Calculated properties

the copper hafnium phosphide Cu2HfP2 (space group P-3m1) (biaxially strained by -1% in the (0001) plane) was studied in PBEsol, where its lowest zone-centre optic mode frequency (negative when imaginary) equals 120.0 cm⁻¹.
Li2CaGeSe4 (space group I-42m) was studied in PBEsol, where its lowest zone-centre optic mode frequency (negative when imaginary) equals 77.76 cm⁻¹.